Calculated properties

formula & system & method & remark & result \\
\hline
Y/Ta co-substituted Pca2₁ HfO$_{2}$ (Y on 12.5% of cation sites, Ta on 12.5% of cation sites) & unstressed, disorder represented by a single Hf$_{24}$Y$_{4}$Ta$_{4}$O$_{64}$ quasirandom cell & r2SCAN & - & mean static permittivity (at fixed strain) 23.4; static permittivity along the long axis a (at fixed strain) 20.4; static permittivity along b (at fixed strain) 25.8; static permittivity along the polar axis c (at fixed strain) 24.1 \\
interstitial oxygen just below the copper (110) surface & O: 1.8 at./nm², strongest-binding site ≤ 2.15 Å deep & BEEF-vdW on rescaled rev-vdW-DF2 geometries & the same calculation in rev-vdW-DF2 missed its lab check on pure metals & absorption energy (O taken from gaseous H2O minus H2, negative if exothermic) 2.18 eV; energy relative to O on the surface 1.41 eV \\
thermal ALD of Al3Sc on Al/Sc-terminated Al3Sc(111) from ScBr3, then AlCl3, then H2 & doses: 10 Pa for 2 s then 100 Pa for 10 s then 100 Pa for 10 s, with 5 s purges & a mean-field microkinetic model on optB88-vdW//rev-vdW-DF2 (worse than guessing on published processes) & this model missed its lab check; saturation is unsure, as dense layers rebuild the surface; no growth of Al3Sc; that may be false, as this functional puts deposition too far uphill & net Al growth per cycle (300 °C) -0.17 atoms/nm²; net Sc growth per cycle (300 °C) -0.056 atoms/nm² \\
a-Si$_{3}$N$_{4}$ with an areal density of 4.3 per nm² for NH$_{2}$ and 4.3 per nm² for NH & inhibitor layer of imidazole (bound by imidazole → C3H3N2* + H*, opening a bond of the surface), 1.16 nm² surface unit cell & ωB97M-V//r2SCAN+rVV10 & r2SCAN+rVV10 missed its lab check on layers' densities and losses; one more molecule would fit; one patch of a glass that a learned potential made; sensitive to the site; the slab has a lower form; this layer may not form & reaction energy per added molecule (from 0.9 to 1.7 per nm²) -1.28 eV; reaction energy per added molecule (from 1.7 to 2.6 per nm²) -0.26 eV \\
the reaction CH3C(O)NCH2* + O* → CH3C(O)NCH* + OH* on Ni(111) & - & harmonic transition-state theory on r2SCAN+rVV10//rev-vdW-DF2 & the same calculation in rev-vdW-DF2 missed its lab check on barriers & log10 of the forward rate constant in s⁻¹ (200 °C, per site at unit coverages) 0.6; log10 of the forward rate constant in s⁻¹ (300 °C, per site at unit coverages) 2.8; log10 of the forward rate constant in s⁻¹ (400 °C, per site at unit coverages) 4.4; log10 of the backward rate constant in s⁻¹ (300 °C, per site at unit coverages) 3.2 \\
hydroxylated monoclinic ZrO2(-111), with 4.5 bridging OH per nm² & O atom (bonded to Ru, and to Zr of the surface; one of 2 alike) of intact adsorbed RuO4, coverage 0.75 per nm² & r2SCAN on r2SCAN+rVV10 geometries & a bond of the surface opens & Bader charge of O (ground state) -0.79 e; range of the initial-state O 1s shifts over the like atoms (highest less lowest) 0.13 eV \\
gaseous CF3CH2I & name: 1,1,1-trifluoro-2-iodoethane & CCSD(T)//ωB97X-D3(BJ) & not checked against measurements & adiabatic electron affinity 1.03 eV; anion vertical detachment energy 2.64 eV \\
threefold-coordinated Si atom with one dangling bond and three N neighbours, near the interface between Si$_{3}$N$_{4}$ and the polar faces of GaN & 5.1 Å into the amorphous Si3N4 from interface 2, the N face, (000-1), of GaN against Si3N4, total charge 0, reaction: Si• + HF → Si-F + H & HISS + transition-state theory with a kT/h prefactor & one path at one site in one model; a higher saddle may be missing; more than one step, with one saddle converged; not checked against measurements & log10 of the zero-point-corrected reverse rate per second (at 125 °C) 3.1; log10 of the zero-point-corrected reverse rate per second (at 400 °C) 7.4 \\
rutile TiO$_{2}$ codoped with 1 Be_Ti and 2 Ta_Ti per 16 f.u. & lowest-energy config. found, zero-stress cell, s.g. Cm, ideal-rutile axes a ≤ b, monodomain, const. strain, 0 K & r2SCAN+rVV10 with PBEsol's Born charges and ε∞ & this method missed its lab check; the rutile cell is partly reconstructed; the rutile cell can't hold a distortion that may lower it; the cell is polar, so this may be a frozen ferroelectric's response; undoped rutile TiO2 comes out much too soft & lowest principal static permittivity 104; middle principal static permittivity 117; highest principal static permittivity 182 \\
polar orthorhombic (Pca21) Hf$_{0.25}$Zr$_{0.75}$O$_{2}$ & unstressed, disorder represented by a single Zr$_{24}$Hf$_{8}$O$_{64}$ quasirandom cell & r2SCAN+rVV10 & - & theoretical band gap 4.49 eV \\
amorphous mixed oxide of indium, gallium and zinc in the atomic proportions 2:2:1 & O atom (bonded to 2 In and 1 Ga; 3.82 Å from the defect) at interstitial H (charge +1; as a hydroxyl; nearest metals Ga at 2.4 Å, In at 2.5 Å, Ga at 2.7 Å, Ga at 2.8 Å and In at 3.2 Å) & HSE06 on r2SCAN geometries & such values missed their lab check; a learned potential made the glass & quadrupole coupling C_Q of ¹⁷O 4.63 MHz \\
tetragonal (P42/nmc) HfO2 with Y on 6.25% of the cation sites and compensating vacancies on 1.56% of the O sites & clamped to the polar phase's (111) plane at -1% biaxial strain, in its own lowest orientation, one quasi-random Hf30Y2O63 cell & r2SCAN & the same calculation in r2SCAN+rVV10 missed its lab check; the tetragonal cell is distorted, and is tetragonal only on average & mean static permittivity (at fixed strain) 30.8; static permittivity normal to the film (at fixed strain, with its fourfold axis at about 55° to the film's normal) 29.7; lowest principal static permittivity (at fixed strain) 20.5; middle principal static permittivity (at fixed strain) 32.2; highest principal static permittivity (at fixed strain) 39.6 \\
(010)-oriented NiSi (Pnma axes, b shortest) with 3.5 hydrogen atoms per square nanometer adsorbed on its previously bare surface & surface unit cell of 1.13 nm² & r2SCAN+rVV10 & from a provisional projection; the starting surface has a lower form & mean H-Si ICOHP (added H bonded to 1 Si) -5.94 eV; mean H-Si bond order ICOBI (added H bonded to 1 Si) 0.87 \\
Si(001)/Si$_{4}$O$_{5}$N$_{2}$ system & Si dangling bond (backed by three Si, a centre of the Pb family) with P in place of the Si near the interface, 0.9 Å on the silicon side of interface no. 1 & HISS & one site in one model; shallow levels aren't counted & stable charge across the gap of Si 0.00 e \\
Pbca-phase ZrO$_{2}$:V (V on 12.5% of cation sites) with compensating cation vacancies on 3.12% of cation sites & unstressed, disorder represented by a single Zr$_{27}$V$_{4}$O$_{64}$ quasirandom cell & HSE06 on r2SCAN+rVV10 geometries & not checked against measurements & highest filled level relative to the polar Pca21 phase's (aligned at the anions) 0.02 eV; lowest empty level relative to the polar Pca21 phase's (aligned at the anions) -0.41 eV \\
amorphous ternary oxide containing indium and zinc in a mole ratio of 1 to 3 & Zn atom (bonded to 4 O; 3.41 Å from the defect) at an O vacancy holding two H (charge +2; as one H on metal and a hydroxyl; the missing O was bonded to 1 In and 3 Zn; nearest metals Zn at 1.9 Å, Zn at 1.9 Å, In at 2.4 Å, Zn at 2.5 Å and Zn at 3.0 Å) & r2SCAN & such values missed their lab check; a learned potential made the glass & quadrupole coupling C_Q of ⁶⁷Zn -11.6 MHz; field-gradient asymmetry η 0.08 \\
gas-phase reaction MoO(OH)4 → MoO(OH)3 + OH & - & ωB97M-V//PBE0-D3(BJ) & not checked against measurements & bond dissociation enthalpy at 298 K 286.2 kJ/mol; Gibbs energy of reaction at 298 K and 1 bar 237 kJ/mol; Gibbs energy of reaction at 500 K and 1 bar 202 kJ/mol; Gibbs energy of reaction at 700 K and 1 bar 168 kJ/mol \\
InGaZnO$_{4}$ in a low-density amorphous state at 5.24 g/cm³ & Zn atom (neighbours O at 1.94, 2.05 and 2.09 Å; H at 1.54 Å; nearest metal Ga at 2.70 Å; 1.54 Å from the defect) at an O vacancy holding one H (charge -1; as H on metal; the missing O was bonded to 2 In and 2 Zn; nearest metals In at 1.7 Å, Zn at 1.8 Å, In at 2.1 Å, Zn at 2.3 Å and Ga at 3.4 Å) & r2SCAN & such values missed their lab check; a learned potential made the glass; it may ionize in a larger cell; metals trap two of the electrons, and in HSE06 such forms are almost never as stable as charge +1; the sign means little, as η is near 1 & quadrupole coupling C_Q of ⁶⁷Zn 41.2 MHz; field-gradient asymmetry η 0.98 \\
a-Ta$_{2}$O$_{5}$ with an OH site density of 4.7 sites/nm² & reaction O-H* + Ru(EtCp)2 → O-Ru(EtCp)* + EtCpH (Ru(EtCp)2 = bis(ethylcyclopentadienyl)ruthenium) at a full inhibitor layer of bis(dimethylamino)dimethylsilane (bound by SiMe2(NMe2)2 + H* → SiC4H12N* + C2H7N; 3.1 per nm²), 1.27 nm² surface unit cell, gas-phase pressure of 10 Pa & transition-state theory on ωB97M-V//r2SCAN+rVV10 & not checked against measurements; from a constrained structure, not a true saddle; one patch of a glass that a learned potential made; the final products' energy is unknown; the slab has a lower form; with estimated vibrations & log10 of the net rate per site in s⁻¹, ignoring competing reactions (150 °C) -70.9; log10 of the net rate per site in s⁻¹, ignoring competing reactions (250 °C) -57.8; log10 of the net rate per site in s⁻¹, ignoring competing reactions (350 °C) -48.9 \\
elementary step SiF$_{3}$CH$_{3}$* + * → CH$_{3}$* + SiF$_{3}$* on Si-terminated Mo$_{3}$Si(110) & - & r2SCAN+rVV10//rev-vdW-DF2 & not checked against measurements & reaction energy (each species adsorbed separately) -0.14 eV \\
the gas-phase dissociative ionization e⁻ + AuMe3(PMe3) → AuMe3 + PMe3⁺ + 2 e⁻ & - & ωB97M-V//ωB97X-D3(BJ) & not checked against measurements & thermochemical threshold energy at 0 K 9.64 eV \\
atomic oxygen adsorbed on the clean (110) facet of Nb & coverage of 0.81 nm⁻² & RPBE & the same calculation in r2SCAN+rVV10 missed its lab check & adsorption energy (negative if bound) -7.38 eV; adsorption energy (against half a free O2 molecule) -4.48 eV \\
Ru(10$\bar{1}$1): cyclo[CH$_{2}$CH$_{2}$CH$_{2}$CH$_{2}$CH$_{2}$CH$_{2}$]* → cyclo[CH$_{2}$CH$_{2}$CH$_{2}$CH$_{2}$CH$_{2}$CH]* + H* & - & optB88-vdW//rev-vdW-DF2 & not checked against measurements & reaction energy (each species adsorbed separately) -0.14 eV \\
OH⁻-mediated Si–O bond scission in the SiO$_{2}$ model cluster Si(OH)$_{3}$-OSiH$_{3}$ in water & no further explicit waters, etchant at 1 mol/L, associative path & LC-ωPBE-D3(BJ)/SMD//B3LYP-D4 & this method missed its lab check; with so few waters the separated reactants lie too high, so the etchant seems too reactive & Gibbs energy of the reactant complex relative to the separated reactants (25 °C) -50.6 kJ/mol; Gibbs energy of the first transition state relative to the separated reactants (Si-O forms, 25 °C) 7.1 kJ/mol; Gibbs energy of the intermediate relative to the separated reactants (adduct, 25 °C) -41.5 kJ/mol; Gibbs energy of the second transition state relative to the separated reactants (Si-O breaks, 25 °C) -16.7 kJ/mol; Gibbs energy of the product complex relative to the separated reactants (25 °C) -46.0 kJ/mol \\